{"formula": "a bilayer of WSiGeN4 (N-Ge-N-W-N-Si-N from the bottom) on MoSi2N4 midway between AbBcBbA BcCaCcB and AbBcBbA CaAbAaC stacking", "case": "sites lettered from the bottom, anions in capitals, strained to a common lattice", "xc": "r²SCAN+rVV10", "remark": "not checked against measurements", "relative stacking energy (reference: AbBcBbA BcCaCcB) [meV per unit cell]": 15.83, "van der Waals gap (distance between facing atomic planes) [Å]": 3.015, "out-of-plane potential difference (top minus bottom, in vacuum) [mV]": 563.1}
{"formula": "α-cristobalite SiO2 (101) slab, NH2 coverage 4.9 nm⁻²", "case": "etch step (*O)2SiF2 + HF(g) → (*O)SiF3 + *OH (HF breaking the Si-O back bond, with a neighbouring group of the surface as the proton's relay; once the site has reacted with 1 HF), computational cell spanning 1.63 nm² in the surface plane", "xc": "transition-state theory on r²SCAN+rVV10", "remark": "this method missed its lab check on barriers; the surface is metastable, as it has a lower form", "log10 reaction rate (s⁻¹ per free site, from gas, 1 Torr, 250 °C)": 1.7, "log10 reaction rate (s⁻¹ per free site, from gas, 1 Torr, 600 °C)": 1.7, "log₁₀ of the surface reaction rate constant k (s⁻¹) from the adsorbed state at 25 °C": 1.2, "log₁₀ of the surface reaction rate constant k (s⁻¹) from the adsorbed state at 250 °C": 5.6, "log₁₀ of the surface reaction rate constant k (s⁻¹) from the adsorbed state at 600 °C": 8.0}
{"formula": "V_O with added S near the a-HfO2/a-In2O3 interface", "case": "6.5 angstroms inside the In2O3 (amorphous) from interface 1", "xc": "HISS", "remark": "one site in one model; a lower structure may be missing; includes a wider rearrangement of the stack; not checked against measurements", "S binding energy with E_F at the valence band edge of a-In2O3 (free-atom reference, positive = bound) [eV]": 3.68}
{"formula": "a-In–Ga–Zn–O with cation ratio In:Ga:Zn = 4:1:1", "case": "O atom (bonded to 4 In; 3.34 Å from the defect) at an O vacancy with one H 4.0 Å away (charge -1; as H on metal; the missing O was bonded to 4 In; the metals nearest to the vacant site are In at 1.7 Å, In at 1.9 Å, In at 2.0 Å, Zn at 3.7 Å and Ga at 3.8 Å)", "xc": "LAK on r²SCAN geometries", "remark": "such values missed their lab check; a learned potential made the glass; metals trap two of the electrons, and in HSE06 such forms are almost never as stable as charge +1", "C_Q(¹⁷O) [MHz]": 1.52}
{"formula": "bare Si(100), with buckled dimers (p(2×2))", "case": "one impact of a neutral 25 eV F atom, incident along the normal, aimed at a point 0.1 Å from the highest Si atom, on a line that passes 0.10 Å from Si at the top and 1.82 Å from Si 1.4 Å below the top, slab at 0 K", "xc": "RPBE on r²SCAN geometries", "remark": "not checked against measurements; the pseudopotentials make the closest collision's repulsion too low; the slab is thin for this impact; an atom too slow to escape was removed all the same; not converged with the k-mesh; one trajectory, not a mean", "net impact-induced energy change after slab relaxation, counting departed species at rest and taking the unimpacted slab plus free projectile as zero [eV]": 5.17}
{"formula": "m-hafnium oxide", "case": "S_O-Ti_Hf associate, charge +1, spin 1/2, on the O site with 3 Hf at a mean 2.08 Å, about C1 symmetry, nucleus: Hf with 6 O at 2.03 to 2.21 Å and 1 S at 2.87 Å, 2.87 Å from the atom with the most spin", "xc": "hybrid DFT (HSE06)", "remark": "this charge is never the stable one; the isotropic part lacks core polarization", "isotropic hyperfine coupling constant of ¹⁷⁷Hf [MHz]": 10.2, "¹⁷⁷Hf anisotropic hyperfine parameter b (A∥ = a + 2b) [MHz]": 3.94}
{"formula": "aqueous-phase Ge–O bond scission in the cluster model Ge(GeH3)2(OH)–OGeH3 of native GeOx, etchant H3PO4", "case": "3 additional explicit water molecules, 1 M etchant, associative mechanism", "xc": "PBE0-D3(BJ)/SMD//B3LYP-D4", "remark": "this method missed its lab check; the change with temperature is unreliable", "decadic logarithm of the Eyring–Polanyi rate per bond in s⁻¹ at 80 °C with etchant at 1 mol dm⁻³": 5.7, "decadic logarithm of the Eyring–Polanyi rate per bond in s⁻¹ at 160 °C with etchant at 1 mol dm⁻³": 5.0}
{"formula": "intermediate in the aqueous cleavage of the Si-Si bond of SiH2(SiH3)-SiH3 (a cluster model of silicon) by HF", "case": "2 further explicit waters, etchant at 1 mol/L, associative path; at this point: adduct", "xc": "ωB97M-V/SMD//B3LYP-D4", "WBI of the Si–Si bond to the leaving group": 0.77, "q_IAO(central Si) [e]": 0.61, "leaving-silicon IAO charge [e]": 0.17, "WBI of the newly formed Si–F bond": 0.35}
{"formula": "short-circuited V(001)/PbZr0.5Ti0.5O3(001)/V(001) capacitor with a tetragonal P4mm film", "case": "17 cation planes thick, ending in (Zr,Ti)O2, ordered alloy, bcc V strained to fit the film, abrupt single-domain model", "xc": "PBEsol with a finer k-mesh on r²SCAN+rVV10 geometries", "remark": "the same calculation in r2SCAN+rVV10 missed its lab check; the electrode is strained by up to 5.3%; carriers spilled into the film in r2SCAN+rVV10, so barriers and fields reflect a pinned band edge, not the interface; electrons in the film probably pin an interface's barrier; includes any change in the interface's bonding", "ferroelectric modulation of the electron barrier height (polarisation away from minus towards the electrode) [eV]": 0.23}
{"formula": "clean Ru(0001)", "case": "surface Ru atom (bonded to 9 Ru, and to O of the adsorbate; 0.1 Å above the adsorbate-free surface's top heavy atom; one of 3 alike) beside intact adsorbed Hf(OiPr)4, adsorbate coverage of 0.63 per nm²", "xc": "r²SCAN+rVV10", "smallest bonded Ru–Ru distance [Å]": 2.63, "maximum bond distance r_max(Ru–Ru) [Å]": 2.75, "Ru–O bond length to the adsorbate [Å]": 2.16}
{"formula": "ZrF3 adsorbed on Si-terminated ZrSi2(021) (axes c < a < b)", "xc": "RPBE//rev-vdW-DF2", "remark": "the same calculation in rev-vdW-DF2 missed its lab check", "binding energy to the surface (negative if bound) [eV]": -2.04, "formation energy referenced to solid Zr and gas-phase HF and H2 [eV]": -5.51}
{"formula": "F at an O vacancy near the interface of SiO2 with Si-strained Si0.75Ge0.25(110)", "case": "0.3 angstroms inside the SiO2 (amorphous) from interface 1", "xc": "DFT (r2SCAN)", "remark": "one site in one model; not checked against measurements", "E_bind(F) referenced to F interstitial 5.9 Å deep in a-SiO2, E_F = E_V of Si0.75Ge0.25, positive for binding [eV]": 1.39, "E_B for F relative to F_i 5.9 Å into a-SiO2 (E_F at Si0.75Ge0.25 midgap, E_B > 0 bound) [eV]": 0.84, "E_bind(F) referenced to F interstitial 5.9 Å deep in a-SiO2, E_F = E_C of Si0.75Ge0.25, positive for binding [eV]": 0.62}
{"formula": "NbSi2 (niobium disilicide)", "sg": "P6_222", "case": "one H atom captured by the Nb monovacancy, H adjacent to 2 Si and 1 Nb, including the cost of creating the Nb vacancy, relative to gas-phase H2 and pure niobium", "xc": "r²SCAN+rVV10 on rescaled r²SCAN geometries", "remark": "not checked against measurements", "dissolution energy neglecting zero-point vibrations [eV]": 4.31, "zero-point-corrected dissolution energy (zero-point term from r²SCAN) [eV]": 4.35}
{"formula": "amorphous indium-zinc oxide (5:1 In:Zn)", "case": "O atom (bonded to 3 In; to 4 In without the defect; 2.70 Å from the defect) at an O vacancy holding two H (charge +2; as one H on metal and a hydroxyl; the missing O was bonded to 2 In and 1 Zn; nearest metals Zn at 1.9 Å, In at 2.3 Å, In at 2.5 Å, Zn at 2.7 Å and In at 3.4 Å)", "xc": "DFT (r2SCAN)", "remark": "such values missed their lab check; a learned potential made the glass", "C_Q(¹⁷O) [MHz]": 5.70, "EFG asymmetry parameter η": 0.24}
{"formula": "Mg3CdTe4", "sg": "P-43m", "case": "Sc_Mg, ordered phase of the alloy", "xc": "r²SCAN+rVV10", "unpaired-spin count for q = +1": 0.0, "unpaired-spin count for q = 0": 1}
{"formula": "clean (110) face of AlSb", "case": "reaction Ga(C2H5)3(g) → Ga(C2H5)2* + C2H5* (dissociative adsorption; Ga(C2H5)2 goes to the Sb atom and C2H5 to the Al atom) at two bonded surface atoms (bare Al and bare Sb), cell cross-section 1.61 nm² parallel to the surface", "xc": "r²SCAN+rVV10", "zero-point energy correction to the activation energy from the adsorbed state [eV]": -0.02, "change in the transition-state energy on including ZPE, versus separated reactants [eV]": 0.02, "change in zero-point energy on adsorption, before reaction [eV]": 0.04, "ZPE(product) − ZPE(separated reactants) [eV]": 0.00}
{"formula": "the reaction SiI3N(CH3)2* → SiI2N(CH3)2* + I* on Si-terminated Mo5Si3(110)", "xc": "rev-vdW-DF2", "remark": "this method missed its lab check; no saddle was found on the path", "maximum energy along the proposed reaction path, relative to the adsorbed reactant [eV]": 0.05, "E_max(proposed path) − E(gas-phase reactant) [eV]": -0.98}
{"formula": "amorphous gallium-zinc oxide (2:1 Ga:Zn)", "case": "Zn atom (with a share of the trapped electrons; neighbours O at 2.00, 2.01 and 2.08 Å; nearest metal Zn at 2.39 Å; 2.55 Å from the defect) at interstitial H (charge -1; as a hydroxyl; nearest metals Ga at 2.4 Å, Zn at 2.5 Å, Zn at 3.1 Å, Ga at 3.1 Å and Zn at 3.2 Å)", "xc": "LAK ΔSCF on r²SCAN geometries", "remark": "not checked against measurements; a learned potential made the glass; it may ionize in a larger cell; metals trap two of the electrons; without the cell's charged background, about 0.2 eV higher per unit of positive charge", "Zn 2p binding energy relative to the average for zinc in the defect-free film [eV]": -0.71}
{"formula": "clean β-Si3N4(0001) slab", "case": "C atom (in C8H12Pt; bonded to 3 H and Pt; C-Pt 2.05 Å) of reacted Pt(MeCp)Me3 (split into C9H15Pt (on N and Si) and H (on N)), adsorbate coverage of 0.67 per nm²", "xc": "r²SCAN ΔSCF on r²SCAN+rVV10 geometries", "remark": "not checked against measurements; the surface is metastable, as it has a lower form; other products may be lower", "core-level C 1s binding-energy shift (relative to C bonded to 3 H and Pt in gaseous Pt(MeCp)Me3) [eV]": 0.31, "initial-state part of the C 1s shift (relative to C bonded to 3 H and Pt in gaseous Pt(MeCp)Me3) [eV]": 1.22, "final-state (screening) part of the C 1s shift (relative to C bonded to 3 H and Pt in gaseous Pt(MeCp)Me3) [eV]": -0.91}
{"formula": "Ga2O3 with an amorphous structure", "case": "O atom (bonded to 3 Ga; 3.03 Å from the defect) at an O vacancy holding one H (charge +1; as H on metal; the missing O was bonded to 3 Ga; nearest metals Ga at 1.9 Å, Ga at 2.0 Å, Ga at 2.4 Å, Ga at 2.8 Å and Ga at 3.6 Å)", "xc": "DFT (r2SCAN)", "remark": "not checked against measurements; a learned potential made the glass; without the cell's charged background, about 0.2 eV higher per unit of positive charge; with the core hole its sign may differ", "initial-state oxygen 1s core-electron binding energy minus its mean value in the film without defects [eV]": 0.53, "initial-state contribution to the O 1s binding energy shift, referenced to the same atom with no defect present [eV]": 0.06}
{"formula": "the gas-phase dissociative ionization e⁻ + AsMe2(SiMe3) → AsMe2 + SiMe3⁺ + 2 e⁻", "xc": "r²SCAN-D4//ωB97X-D3(BJ)", "remark": "not checked against measurements", "thermochemical threshold at 0 K [eV]": 8.94}
{"formula": "bare CoSi2(111), ending in a Si-Co-Si trilayer", "case": "ordered monolayer of the amine C18H39N (R-NH2 → RNH2*, R = octadecyl), 5.47 molecules per nm², 2 per cell", "xc": "optB88-vdW on rev-vdW-DF2 geometries", "remark": "not checked against measurements; not every molecule is bonded to the surface", "monolayer formation energy per molecule from the uncoated substrate and the vapor (negative values favorable) [eV]": -1.36}
{"formula": "4H-SiC", "sg": "P63mc", "case": "O on C's site next to Sc on Si's site, 4H polytype, charge 0, spin 1/2, on the hexagonal site of C and the quasi-cubic site of Si, about C1 symmetry, nucleus: Si with 4 C at 1.87 to 1.89 Å, 2.93 Å from the atom with the most spin", "xc": "DD-PBE0 on HSE06 geometries", "net spin within the atom's Voronoi cell [electrons]": 0.028}
{"formula": "As dangling bond (backed by two Ga and one In) with Se in place of the As near the interface of Al2O3 on In0.5Ga0.5As(110)", "case": "0.6 Å from interface 1 into the In0.5Ga0.5As, whose upper (110) face abuts Al2O3", "xc": "HISS", "remark": "one site in one model; one charge is only metastable; the same calculation in HSE06 missed its lab check", "thermodynamic charge transition level ε(+1/0) referenced to the In0.5Ga0.5As valence band maximum [eV]": -0.04}